Relaxed structures from a DFT study of these cases:
- cleavage on the (0001) plane of Sb (R-3m); A7 structure
- the (0001) surface of Sb (R-3m); A7 structure, cut between atomic planes 2.37 Å apart

They can include metastable forms, forms that only their symmetry keeps from distorting, and reference structures, such as a clean host or a free molecule. Many lattices were held, and may come from another functional. Learned potentials proposed many of the starting structures, and made any amorphous part.

The crystal (Sb), relaxed in r2SCAN with the lattice free:
{"group": "R-3m", "cell": {"a": 4.343, "c": 11.626}, "sites": [["Sb", "6c", 0, 0, 0.2314]]}

A slab (10 Sb atoms), relaxed in r2SCAN with the first 2 atoms held:
10
Lattice="4.3434 0 0 2.1717 3.7615 0 0 0 29.5" pbc="T T F"
Sb 2.171 1.253 14
Sb 6.514 3.761 15.505
Sb 4.347 2.509 6.228
Sb 2.175 1.256 7.732
Sb 0.004 0.002 10.125
Sb 4.347 2.51 11.624
Sb 4.337 2.504 17.882
Sb 2.166 1.25 19.381
Sb 6.51 3.758 21.773
Sb 4.338 2.505 23.278

The crystal (Sb), relaxed in PBEsol with the lattice free:
{"group": "R-3m", "cell": {"a": 4.321, "c": 11.055}, "sites": [["Sb", "6c", 0, 0, 0.2359]]}

The crystal (Sb), relaxed in RPBE with the lattice free:
{"group": "R-3m", "cell": {"a": 4.398, "c": 11.994}, "sites": [["Sb", "6c", 0, 0, 0.2302]]}
